Computed values

Formula; Space group; System; Theory; ⁶⁹Ga quadrupole coupling constant [MHz]; Voronoi atomic spin population ρ [electrons]
wurtzite GaN; P63mc; interstitial Mo, charge +1, spin 1/2, about C3v symmetry, nucleus: Ga with 4 N at 1.93 to 1.96 Å, 3.85 Å from the atom with the most spin, mean of 3 alike; PBEsol on HSE06 geometries; 6.86; 0.002
β-Ga2O3; No. 12; calcium–chlorine defect pair (CaGa–ClO), charge +1, spin 1/2, on the O site with 3 Ga at a mean 1.91 Å and the Ga site with 6 O at a mean 2.00 Å, about C1 symmetry, nucleus: Ga with 4 O at 1.81 to 1.91 Å, 1.91 Å from the atom with the most spin; DD-PBE0 on HSE06 geometries; 32.1; -0.005